DFT results

O at the Σ11 (113) symmetric tilt boundary about [11̄0] in fcc Rh, with 1.19 solute atoms per square nanometre / RPBE (remark: the same calculation in r2SCAN missed its lab check) / segregation energy at the most favorable segregation site, referenced to the lowest-energy bulk Rh site (negative means segregation is favorable) -0.55 eV